Simulation summary

At the r2SCAN level, GaZn₂NaS₄ (space group I4̄2m) shows a ΔEf of -1.01 eV per atom.

According to r2SCAN, AuMgSr (space group P4/nmm) has a ΔEf of -0.63 eV per atom.

According to r2SCAN, Rh₃TiGe₂ (space group P6₃/mmc) has a ΔEf of -0.69 eV per atom.

According to r2SCAN, SrMg2Si2 (space group I4/mmm) has a ΔEf of -0.38 eV per atom.

According to r2SCAN, V2Fe3Ni4 (space group C2/m) has a ΔEf of -0.11 eV per atom.

At the r2SCAN level, Sc2Hf2C3 (space group C2/m) shows a ΔEf of -0.83 eV per atom.

At the r2SCAN level, InMg₂Si (space group P2₁/m) shows a ΔEf of -0.02 eV per atom.

According to r2SCAN, NpLuO₄ (space group R3̄m) has a ΔEf of -3.60 eV per atom.

According to r2SCAN+rVV10, La2SnSe4 (space group C2/m) has a ΔEf of -1.67 eV per atom.

At the r2SCAN level, Rb₂O₂F₂ (space group P2₁/c) shows a ΔEf of -1.87 eV per atom.

According to r2SCAN, CmBO₃ (space group Pnma) has a ΔEf of -3.18 eV per atom.

According to r2SCAN, ScHf2Si2 (space group P4/mbm) has a ΔEf of -0.78 eV per atom.